First-principles data

When V_O near the a-Al2O3/a-SiO2 interface (1.2 Å from interface 2 in a-Al2O3, coordinated by 2 Al) is calculated with HISS (remark: one site in one model; a metastable level in HSE06; the same calculation in HSE06 missed its lab check), the (+1/0) charge transition level above the VBM of amorphous Al2O3 is 3.01 eV.